Computed values

[RPBE on rescaled r2SCAN geometries] orthorhombic TiSi2 (titanium disilicide) [Fddd], bound P–vacancy pair, with the vacancy on the Ti site, (remark: not checked against measurements; a lower, broken-up form of the interstitial isn't counted): log10 of the vacancies per host atom needed to trap half of the P (100 °C) = -30.2, log10 of the vacancies per host atom needed to trap half of the P (400 °C) = -16.8, log10 of the vacancies per host atom needed to trap half of the P (800 °C) = -10.6
[r2SCAN] wurtzite aluminum nitride [P6_3mc], Pd at the Al position, minimum-energy configuration at every charge state (remark: not checked against measurements): transition level above valence band (0/-1) = 2.14 eV, pressure coefficient of the transition level's height above the valence band (0/-1) = 8 meV/GPa, pressure coefficient of the transition level's depth below the conduction band (0/-1) = 34 meV/GPa
[RPBE//r2SCAN+rVV10] 0.50 ML O/W(110) in the (2×1) phase (3-fold hollow sites), reaction BuSH → SBu* + H* (by S-H scission, with the H going to the surface's O; BuSH = butanethiol), 1.13 nm² of surface per supercell (remark: not checked against measurements): reaction energy (from the separated reactants to the adsorbed products) = -0.09 eV
[r2SCAN] orthorhombic NiSi (nickel monosilicide) [Pnma], Pd diffusing interstitially, lattice constants ordered as b < a < c: Bader charge of Pd (at the transition state) = -0.85 e, magnetic moment of Pd (at the transition state) = 0.0 μB, relaxation volume (at the transition state) = 20.6 Å³, shortest Pd-Si distance (at the transition state) = 2.21 Å, shortest Pd-Ni distance (at the transition state) = 2.38 Å
[rev-vdW-DF2//r2SCAN+rVV10] Ru(0001) with a terrace Cl coverage of 1.0 nm⁻², etch step *RuO2 + *Cl → RuO2Cl(g) (the Ru is an adatom, and takes Cl from the terrace), periodic surface cell, 1.01 nm² in area (remark: not checked against measurements; a structure isn't fully relaxed; its electronic state is in doubt): reaction energy (to the adsorbed products, before desorption) = 0.95 eV
[DD-PBE0 on HSE06 geometries] monoclinic hafnium oxide [P2_1/c], interstitial Fe atom, charge +2, spin 2, about Ci symmetry, nucleus: O with 1 Fe at 1.98 Å and 3 Hf at 2.11 to 2.21 Å, 1.98 Å from the atom with the most spin, mean of 2 alike: isotropic ¹⁷O hyperfine coupling a = -9.68 MHz, axial ¹⁷O hyperfine coupling b (A∥ = a + 2b) = -2.30 MHz, quadrupole coupling eQVzz/h of ¹⁷O = -1.49 MHz, net spin on the atom (in its Voronoi cell) = 0.080 electrons
[a collision-limit estimate on r2SCAN-D4//PBE0-D3(BJ) with Lindemann falloff] gas-phase reaction Sc(MeCp)3 → Sc(MeCp)2 + MeCp (remark: not checked against measurements): log10 of an upper bound on the rate constant in s⁻¹ (300 °C, in 100 Pa of N2) = -4.7
[one-shot HSE06 on r2SCAN+rVV10 orbitals and geometries] unsupported 8-cation-layer slab model of the (110) surface of cubic fluorite CeO2 (Fm-3m), O → 2 F substitution, 1 per 42 Å² on each side (remark: this method missed its lab check; the k-mesh can miss a band edge): ionisation energy (from the bulk band edge, mean of both faces) = 8.37 eV
[r2SCAN] amorphous mixed oxide of indium, gallium and zinc in the atomic proportions 1:1:2, O atom (bonded to 1 In, 1 Ga and 2 Zn; to 1 In, 1 Ga and 1 Zn without the defect; 3.55 Å from the defect) at interstitial H (charge -1; as H on metal; nearest metals Zn at 1.7 Å, Ga at 1.7 Å, Zn at 2.9 Å, Zn at 3.0 Å and In at 3.3 Å) (remark: not checked against measurements; a learned potential made the glass; usually not the lowest form at this charge; includes a lasting rearrangement of the glass; without the cell's charged background, about 0.2 eV higher per unit of positive charge; with the core hole its sign may differ): initial-state O 1s binding-energy shift (relative to its element's mean in the defect-free film) = 0.47 eV, initial-state O 1s binding-energy shift (relative to the same atom without the defect) = 0.34 eV
[rev-vdW-DF2] RuCl4* → RuCl3* + Cl* on the Al-terminated RuAl(100) surface: Ru-Cl distance in the transition state (breaking bond) = 3.03 Å, magnitude of the transition state's imaginary frequency (rigid slab) = 127 cm-1, net Bader charge on the adsorbate in the transition state = -3.07 e, zero-point correction to the forward barrier = -0.03 eV
[r2SCAN] low-density amorphous InGaZnO4 (5.53 g/cm³), O atom (bonded to 3 In and 1 Zn at 2.02 to 2.30 Å), undefected host, quenched structure no. 7 (remark: such values missed their lab check; a learned potential made the glass): quadrupole coupling C_Q of ¹⁷O = 2.01 MHz, field-gradient asymmetry η = 0.37
[LC-ωPBE-D3(BJ)/SMD//B3LYP-D4 with no outer waters] [Cu(C3H4N2)(H2O)4]²⁺ + C3H4N2 = [Cu(C3H4N2)2(H2O)4]²⁺ (aqueous), ligand, in any protonation state: imidazole (remark: the same calculation in ωB97M-V/SMD missed its lab check; the method's mean absolute error on like measurements is 8.8 log units): log10 of the binding constant at 25 °C = 6.2
[r2SCAN] an extra Cu atom in amorphous Ta39Al14N47, relaxed from the largest voids, mean over sites (remark: a learned potential made the glass): Bader charge of Cu (at rest) = 0.05 e, Bader volume of Cu (at rest) = 12.9 Å³, magnetic moment of Cu (at rest) = 0.0 μB, distance from Cu to its nearest atom (at rest) = 2.02 Å
[r2SCAN] cubic Al3Sc (scandium trialuminide) [Pm-3m], Ir diffusion by exchange with a vacancy, Al sublattice, paired with V_Al, rich limits at the elemental references or the onset of spontaneous vacancy formation, other compounds not considered (remark: this method missed its lab check; diffusion in real samples may be far faster): activation energy of diffusion with equilibrium vacancies (Al-rich) = 3.51 eV, activation energy of diffusion with equilibrium vacancies (Sc-rich) = 2.85 eV
[CCSD(T)//PBE0-D3(BJ)] gas-phase reaction Sr(OEt)2 → Sr(OEt) + OEt (remark: not checked against measurements): bond dissociation enthalpy at 298 K = 384.7 kJ/mol
[LAK on r2SCAN geometries] amorphous In-Ga-Zn oxide (In:Ga:Zn = 3:1:2), In atom (with a share of the trapped electrons; neighbours O at 2.10, 2.13 and 2.27 Å; nearest metal In at 2.98 Å; 2.0 Å from the defect) at an O vacancy holding one H (charge -1; as H on metal; the missing O was bonded to 4 In; nearest metals In at 1.9 Å, In at 2.0 Å, In at 2.3 Å, In at 2.3 Å and Ga at 3.5 Å) (remark: such values missed their lab check, which had only other elements; a learned potential made the glass; metals trap two of the electrons, and in HSE06 such forms are almost never as stable as charge +1; the sign means little, as η is near 1): quadrupole coupling C_Q of ¹¹⁵In = -277 MHz, field-gradient asymmetry η = 0.91